DFT results

dissociation of Co(CO)3(NO)* into Co(CO)2(NO)* and CO* on the Al/Co-terminated CoAl(110) surface precovered with 17.6 Co atoms per nm², 0.91 nm² cell by optB88-vdW//rev-vdW-DF2 (remark: the same calculation in rev-vdW-DF2 missed its lab check on clean surfaces' barriers; only an estimate, as no saddle converged; further bonds break past the saddle) -> energy of the activated complex relative to the reactant in the gas phase -3.50 eV
decomposition of surface-bound HCHO to surface-bound HCO and H on Ru(0001) with 2.9 coadsorbed PF3 per nm², 1.02 nm² cell by RPBE//rev-vdW-DF2 (remark: any barrier to entering the layer is left out) -> energy of the activated complex relative to the reactant in the gas phase -0.31 eV
dissociation of adsorbed N2H4 into 2 adsorbed NH2 on Ir(111) at a Cl precoverage of 7.8 nm⁻², 1.03 nm² cell by RPBE//rev-vdW-DF2 (remark: the search may have missed a lower arrangement of the layer; any barrier to entering the layer is left out; the saddle is mainly another motion than the bond's breaking) -> energy of the activated complex relative to the reactant in the gas phase 0.19 eV
the reaction Rh(EtCp)(chd)* → Rh(chd)* + (EtCp)* on Rh(111) precovered with 7.6 O per nm², 1.57 nm² cell, chd: 1,3-cyclohexadiene by optB88-vdW//rev-vdW-DF2 (remark: the same calculation in rev-vdW-DF2 missed its lab check on clean surfaces' barriers; the layer has a lower arrangement that the search missed; counts from the reactant's rearranged layer; the top may be too high, as its layer is in a higher form than the reactant's; the search may have missed a lower arrangement of the layer; any barrier to entering the layer is left out; DFT didn't follow the whole path) -> energy of the activated complex relative to the reactant in the gas phase -0.33 eV
reaction Al(C2H5)3* → Al(C2H5)2* + C2H5* on Al/Ni-terminated NiAl(110) precovered with 3.0 Me-amd per nm², 1.64 nm² cell, Me-amd: N,N'-dimethylacetamidinate by RPBE//rev-vdW-DF2 (remark: the barrier may be too high, as the path starts above the reactants' lowest state) -> energy of the activated complex relative to the reactant in the gas phase 5.02 eV
elementary step SiH2I2* → SiHI2* + H* on the Si termination of Mo3Si(110) at 7.4 nm⁻² Br precoverage, 1.35 nm² cell by r2SCAN+rVV10//rev-vdW-DF2 (remark: the same calculation in rev-vdW-DF2 missed its lab check on clean surfaces' barriers; the layer rearranges into a higher form than its reference, and a lower one may exist; any barrier to entering the layer is left out; only an estimate, as no saddle converged) -> energy of the activated complex relative to the reactant in the gas phase 0.48 eV
bond-breaking step CH3OH* → CH3O* + H* on fluorine-precovered molybdenum (321), 10.8 F nm⁻², 1.11 nm² cell by r2SCAN+rVV10//rev-vdW-DF2 (remark: the same calculation in rev-vdW-DF2 missed its lab check on clean surfaces' barriers; any barrier to entering the layer is left out) -> energy of the activated complex relative to the reactant in the gas phase -0.15 eV
the reaction SiH4* → SiH3* + H* on Si-terminated tetragonal MoSi2(112) precovered with 1.8 C6H6 per nm², 1.65 nm² cell by RPBE//rev-vdW-DF2 -> energy of the activated complex relative to the reactant in the gas phase 0.69 eV
reaction Ti(N(CH3)2)2Cl2* → Ti(CH3NCH2)(N(CH3)2)Cl2* + H* on Al-terminated γ-TiAl(110) precovered with 6.6 H per nm², 1.37 nm² cell by rev-vdW-DF2 (remark: this method missed its lab check on clean surfaces' barriers; the layer has a lower arrangement that the search missed; counts from the reactant's rearranged layer; the top may be too high, as its layer is in a higher form than the reactant's) -> energy of the activated complex relative to the reactant in the gas phase -0.88 eV, difference in gas-referenced transition-state energy between the covered and clean surfaces (covered − clean) 0.09 eV
the reaction SiH2(CH3)2* → SiH2CH3* + CH3* on Pt(111) by rev-vdW-DF2 (remark: this method missed its lab check; the path may rise further; it probably has a faster way to split; only an estimate, as no saddle converged; a reactant or product has no intact minimum; further bonds break past the saddle) -> energy of the activated complex relative to the reactant in the gas phase -0.15 eV
reaction SiH3N(CH3)2* → N(CH3)2* + SiH3* on Ru/Si-terminated CsCl-type RuSi(110) precovered with 2.1 tmm per nm², 0.97 nm² cell, tmm: trimethylenemethane by r2SCAN+rVV10//rev-vdW-DF2 (remark: the same calculation in rev-vdW-DF2 missed its lab check on clean surfaces' barriers; the layer rearranges into a higher form than its reference, and a lower one may exist; only an estimate, as no saddle converged) -> energy of the activated complex relative to the reactant in the gas phase -0.31 eV, difference in gas-referenced transition-state energy between the covered and clean surfaces (covered − clean) 0.87 eV
H transfer from adsorbed SiH3Cl to the surface, leaving adsorbed SiH2Cl, on Si-terminated C54-TiSi2(111) already bearing 10.3 CH3 per square nanometer, 1.36 nm² cell by r2SCAN+rVV10//rev-vdW-DF2 (remark: the same calculation in rev-vdW-DF2 missed its lab check on clean surfaces' barriers; the layer has a lower arrangement that the search missed; the surface itself rearranges; counts from the reactant's rearranged layer; the top may be too high, as its layer is in a higher form than the reactant's; may include a further rebuilding of the surface; the barrier may be too low, as DFT didn't follow the whole path) -> energy of the activated complex relative to the reactant in the gas phase 1.67 eV
the reaction H2* → 2 H* on Al/Rh-terminated RhAl(110) precovered with 6.9 Cl per nm², 1.01 nm² cell by optB88-vdW//rev-vdW-DF2 (remark: the same calculation in rev-vdW-DF2 missed its lab check on clean surfaces' barriers; any barrier to entering the layer is left out) -> energy of the activated complex relative to the reactant in the gas phase -0.17 eV
the reaction AlH3(N(CH3)3)* → AlH2(N(CH3)3)* + H* on Al-terminated Al3Ti(110) precovered with 7.1 Br per nm², 1.4 nm² cell by optB88-vdW//rev-vdW-DF2 (remark: the same calculation in rev-vdW-DF2 missed its lab check on clean surfaces' barriers; the layer has a lower arrangement that the search missed; the surface itself rearranges; the layer rearranges into a higher form than its reference, and a lower one may exist; the search may have missed a lower arrangement of the layer; may include a further rebuilding of the surface) -> energy of the activated complex relative to the reactant in the gas phase -0.80 eV
surface step Co(CH2CHCH2)(CO)3(ads) → Co(CO)3(ads) + CH2CHCH2(ads) on Co/Si-terminated CoSi(100) with a preadsorbed CH2CHCH2 coverage of 2.6 nm⁻², 1.56 nm² cell by RPBE//rev-vdW-DF2 (remark: any barrier to entering the layer is left out) -> energy of the activated complex relative to the reactant in the gas phase 2.29 eV
reaction Ni(CH2CHCH2)(Cp)* → Ni(CH2CHCH2)* + (Cp)* on Si-terminated NiSi2(111) precovered with 5.2 I per nm², 1.15 nm² cell by rev-vdW-DF2 (remark: this method missed its lab check on clean surfaces' barriers; any barrier to entering the layer is left out; DFT didn't follow the whole path) -> energy of the activated complex relative to the reactant in the gas phase -0.02 eV
reaction Ta(CH3)3Cl2* → Ta(CH3)2Cl2* + CH3* on Si-terminated TaSi2(10-12) whose surface already holds 3.9 N(CH3)2 per nm², 1.53 nm² cell by RPBE//rev-vdW-DF2 (remark: the layer rearranges into a higher form than its reference, and a lower one may exist; getting through the layer probably has a higher barrier) -> energy of the activated complex relative to the reactant in the gas phase 5.11 eV
WOF4* → WOF3* + F* on H-precovered, Si-terminated tetragonal WSi2(112) (7.2 H/nm²), 1.24 nm² cell by RPBE//rev-vdW-DF2 (remark: the barrier may be too high, as the path starts above the reactants' lowest state; the layer rearranges into a higher form than its reference, and a lower one may exist; any barrier to entering the layer is left out) -> energy of the activated complex relative to the reactant in the gas phase 0.97 eV
reaction NiCp(NO)* → Ni(NO)* + (Cp)* on Ni/Si-terminated NiSi(111) precovered with 5.2 Cl per nm², 1.16 nm² cell by rev-vdW-DF2 (remark: this method missed its lab check on clean surfaces' barriers; the saddle has no imaginary mode on a rigid slab; the surface itself rearranges; the layer rearranges into a higher form than its reference, and a lower one may exist; the search may have missed a lower arrangement of the layer; a lower path may have been missed; DFT didn't follow the whole path) -> energy of the activated complex relative to the reactant in the gas phase 0.21 eV
the reaction Al(CH3)2Cl* → Al(CH3)Cl* + CH3* on Al-terminated RuAl(100) precovered with 2.5 acac per nm², 1.61 nm² cell, acac: acetylacetonate by rev-vdW-DF2 (remark: this method missed its lab check on clean surfaces' barriers; the saddle has no imaginary mode on a rigid slab; any barrier to entering the layer is left out) -> energy of the activated complex relative to the reactant in the gas phase -0.80 eV
elementary step SiH3Cl* → SiH3* + Cl* on the Si termination of NbSi2(10-12) at 16.3 nm⁻² F precoverage, 1.53 nm² cell by optB88-vdW//rev-vdW-DF2 (remark: the same calculation in rev-vdW-DF2 missed its lab check on clean surfaces' barriers; the layer has a lower arrangement that the search missed; the barrier may be too high, as the path starts above the reactants' lowest state; the saddle has no imaginary mode on a rigid slab; the surface itself rearranges; the layer rearranges into a higher form than its reference, and a lower one may exist; may include a further rebuilding of the surface) -> energy of the activated complex relative to the reactant in the gas phase 3.18 eV
Pt(CH2CHCH2)2* scission to Pt(CH2CHCH2)(CH2CHCH)* + H* on Si-terminated PtSi (011) (axis convention b < a < c) precovered by 17.7 Pt nm⁻², 1.58 nm² cell by optB88-vdW//rev-vdW-DF2 (remark: the same calculation in rev-vdW-DF2 missed its lab check on clean surfaces' barriers; DFT didn't follow the whole path) -> energy of the activated complex relative to the reactant in the gas phase -1.95 eV
reaction SiH3N(CH3)2* → N(CH3)2* + SiH3* on Si-terminated MnP-type RhSi(011) (axes b < a < c) precovered with 3.8 PF3 per nm², 1.58 nm² cell by optB88-vdW//rev-vdW-DF2 (remark: the same calculation in rev-vdW-DF2 missed its lab check on clean surfaces' barriers; the barrier may be far too high, as the path may not begin at the reactant's lowest pose; only an estimate, as no saddle converged) -> energy of the activated complex relative to the reactant in the gas phase -0.49 eV, difference in gas-referenced transition-state energy between the covered and clean surfaces (covered − clean) 0.58 eV
the reaction CoCp(CO)2* → Co(cyclo[CCHCHCHCH])(CO)2* + H* on Si-terminated CoSi2(111) precovered with 2.7 N(CH3)2 per nm², 1.49 nm² cell by RPBE//rev-vdW-DF2 -> energy of the activated complex relative to the reactant in the gas phase 2.00 eV, difference in gas-referenced transition-state energy between the covered and clean surfaces (covered − clean) 0.92 eV
Al(CH3)2Cl* → Al(CH3)2* + Cl* on Co(0001) by RPBE//rev-vdW-DF2 (remark: it probably has a faster way to split; only an estimate, as no saddle converged; a reactant or product has no intact minimum; further bonds break past the saddle) -> energy of the activated complex relative to the reactant in the gas phase 0.84 eV
reaction AlH3(N(CH3)3)* → AlH3* + N(CH3)3* on Al-terminated Al3Ta(110) precovered with 17.9 Ta per nm², 1.4 nm² cell by r2SCAN+rVV10//rev-vdW-DF2 (remark: the same calculation in rev-vdW-DF2 missed its lab check on clean surfaces' barriers; further bonds break past the saddle) -> energy of the activated complex relative to the reactant in the gas phase -3.80 eV, difference in gas-referenced transition-state energy between the covered and clean surfaces (covered − clean) -2.67 eV
reaction Cu(Me-amd)* → Cu* + Me-amd* on Al-terminated θ-CuAl2(001) precovered with 16.4 H per nm², 1.46 nm² cell, Me-amd: N,N'-dimethylacetamidinate by r2SCAN+rVV10//rev-vdW-DF2 (remark: the same calculation in rev-vdW-DF2 missed its lab check on clean surfaces' barriers; the saddle has no imaginary mode on a rigid slab; the surface itself rearranges; the layer rearranges into a higher form than its reference, and a lower one may exist; the search may have missed a lower arrangement of the layer; may include a further rebuilding of the surface) -> energy of the activated complex relative to the reactant in the gas phase -4.84 eV
the reaction Al(C2H5)2(Cp)* → Al(C2H5)(Cp)* + C2H5* on Al/Cu-terminated η2-CuAl(001) (axes b < c < a) by optB88-vdW//rev-vdW-DF2 (remark: the same calculation in rev-vdW-DF2 missed its lab check) -> energy of the activated complex relative to the reactant in the gas phase -1.50 eV
reaction Ni(CO)4* → Ni(CO)3* + CO* on Ni-terminated δ-Ni2Si(100) (axes b < a < c) precovered with 22.9 Ni per nm², 1.05 nm² cell by r2SCAN+rVV10//rev-vdW-DF2 (remark: the same calculation in rev-vdW-DF2 missed its lab check on clean surfaces' barriers; may include the slab's own magnetism; the top lies below the separated reactants or products) -> energy of the activated complex relative to the reactant in the gas phase -3.36 eV
reaction IrCl(CO)3* → Ir(CO)3* + Cl* on Si-terminated IrSi(011) (axes b < a < c) precovered with 7.6 Cl per nm², 1.57 nm² cell by RPBE//rev-vdW-DF2 (remark: the barrier may be far too high, as the path may not begin at the reactant's lowest pose; the layer rearranges into a higher form than its reference, and a lower one may exist) -> energy of the activated complex relative to the reactant in the gas phase 3.03 eV